| Crystal | Space group | Case | Functional | Remark | Result |
|---|---|---|---|---|---|
| Si vacancy near the SiO2/relaxed Si0.5Ge0.5(001) interface | - | 0.8 Å into the Si0.5Ge0.5 from interface 2, at a site bonded to 1 Ge + 2 O + 1 Si | HISS | one site in one model; one charge is only metastable; includes a wider rearrangement of the stack; the same calculation in HSE06 missed its lab check | Fermi level position above the Si0.5Ge0.5 VBM where the stable charge state changes between +2 and +1 -0.29 eV |
| monoclinic hafnium(IV) oxide | P2_1/c, no. 14 | nitrogen atom occupying an oxygen lattice site next to a titanium atom occupying a hafnium lattice site, charge -1, on the O site with 4 Hf at 2.14 to 2.25 Å, atom: Hf with 6 O at 2.04 to 2.25 Å and 1 N at 2.16 Å, 2.2 Å from the defect | HSE06 ΔSCF on r2SCAN geometries | such values missed their lab check, which had only other elements; the frozen core may make Hf's shifts 10 to 20% too large | Hf 4f core-electron binding energy shift (ΔCEBE) relative to the pristine lattice -0.61 eV |